Calculated properties

At the PBE level, MgZnO2 (Pmn21, No. 31) shows a ρ of 4.119 g/cm3, a nearest-neighbor distance averaged over all atoms of 1.990 Å, a length of lattice vector a of 3.301 Å, a lattice parameter b of 5.672 Å, a lattice parameter c of 5.241 Å and an average distance from the Mg site to its 4 nearest neighbors of 1.990 Å. At the r2SCAN level, InGa2BN4 (P3m1, No. 156) shows a ρ of 6.022 g/cm3, a nearest-neighbor distance averaged over all atoms of 1.819 Å, a length of lattice vector a of 3.139 Å, a lattice parameter c of 10.37 Å and an average distance from the Ga site to its 4 nearest neighbors of 1.933 Å. At the PBEsol level, CaMg2As2 (P-3m1) shows a ρ of 3.452 g/cm3, a nearest-neighbor distance averaged over all atoms of 2.722 Å, a length of lattice vector a of 4.338 Å, a lattice parameter c of 7.039 Å and an average distance from the As site to its 7 nearest neighbors of 2.828 Å. In experiments on CaMg2As2 (P-3m1), the density is 3.4 g/cm³ (Al2CaSi2 type, X-ray density) and a = 4.34, c = 7.13 Å (Al2CaSi2 type, X-ray diffraction). According to PBE, barium zirconium sulfide (BaZrS3) (P63/mmc, No. 194) has a ρ of 4.146 g/cm3, a nearest-neighbor distance averaged over all atoms of 2.745 Å, a length of lattice vector a of 6.929 Å, a lattice parameter c of 6.257 Å and an average distance from the S site to its 2 nearest neighbors of 2.565 Å. At the PBEsol level, ErTiC4 (Pmmm) shows a ρ of 7.885 g/cm3, a nearest-neighbor distance averaged over all atoms of 1.838 Å, a length of lattice vector a of 2.643 Å, a lattice parameter b of 3.434 Å, a lattice parameter c of 6.105 Å and an average distance from the Ti site to its 12 nearest neighbors of 2.296 Å. According to PBEsol, TiAgSi2 (P4/nmm) has a ρ of 5.900 g/cm3, a nearest-neighbor distance averaged over all atoms of 2.626 Å, a length of lattice vector a of 3.673 Å, a lattice parameter c of 8.842 Å and an average distance from the Ti site to its 8 nearest neighbors of 2.661 Å. According to PBEsol, BaPbTi2O6 (Amm2, No. 38) has a ρ of 7.122 g/cm3, a nearest-neighbor distance averaged over all atoms of 2.031 Å, a length of lattice vector a of 7.845 Å, a lattice parameter b of 5.620 Å, a lattice parameter c of 5.672 Å and an average distance from the Ti site to its 6 nearest neighbors of 1.992 Å. At the PBEsol level, RuIrNi2Al5 (Pmm2) shows a ρ of 6.429 g/cm3, a nearest-neighbor distance averaged over all atoms of 2.451 Å, a length of lattice vector a of 4.121 Å, a lattice parameter b of 4.274 Å, a lattice parameter c of 7.999 Å and a mean radius of the first coordination shell around the nickel site of 2.494 Å. At the rev-vdW-DF2 level, GeSn6C7 (R3m, No. 160) shows a ρ of 6.494 g/cm3, a nearest-neighbor distance averaged over all atoms of 1.971 Å, a length of lattice vector a of 3.146 Å, a lattice parameter c of 77.76 Å and a mean radius of the first coordination shell around the tin site of 2.262 Å. According to PBE, NbMo7N8 (P3m1, No. 156) has a ρ of 8.902 g/cm3, a nearest-neighbor distance averaged over all atoms of 2.164 Å, a length of lattice vector a of 5.763 Å, a lattice parameter c of 5.686 Å and an average distance from the Nb site to its 6 nearest neighbors of 2.198 Å. According to PBE, CaMgZnN2 (P2/c) has a ρ of 4.025 g/cm3, a nearest-neighbor distance averaged over all atoms of 2.191 Å, a length of lattice vector a of 6.109 Å, a lattice parameter b of 7.015 Å, a lattice parameter c of 6.075 Å and an angle β between the conventional lattice vectors a and c of 90.13 deg. According to PBEsol, wurtzite cadmium telluride has a ρ of 5.821 g/cm3, a nearest-neighbor distance averaged over all atoms of 2.811 Å, a length of lattice vector a of 4.585 Å, a lattice parameter c of 7.520 Å and an average distance from the Cd site to its 4 nearest neighbors of 2.812 Å. Experiment gives CdTe (P63mc) a density of 5.9 g/cm³ (wurtzite, 300 K) and a = 4.57, c = 7.47 Å (hexagonal).